DFT results

Formula; Space group; System; Method; Calculated energy gap [eV]
ordered CdI0.5Cl1.5; Cm, monoclinic; -; DD-r²SCANH; 4.53
CS14; R-3m, rhombohedral; external pressure of 4.5 GPa; LDA; 1.67